formula & system & method & remark & spin-up minus spin-down s-electron count in the atomic PAW sphere [electrons] & p contribution to the atom's net spin in its projector augmented-wave (PAW) sphere [electrons] & on-site d spin population (PAW sphere) [electrons] \\
\hline
amorphous InGaZnO4 & Zn atom (neighbours O at 1.97, 2.01, 2.16 and 2.18 Å; nearest metal Ga at 2.68 Å; 1.9 Å from the defect) at an O vacancy holding one H (charge 0; as H on metal; the missing O was bonded to 1 In, 1 Ga and 1 Zn; nearest metals Ga at 1.9 Å, Zn at 1.9 Å, In at 2.5 Å, Ga at 2.6 Å and In at 2.9 Å) & HSE06 on r2SCAN geometries & a learned potential made the glass; it may ionize in a larger cell; this form is never the stable one in HSE06 & 0.031 & 0.035 & 0.015 \\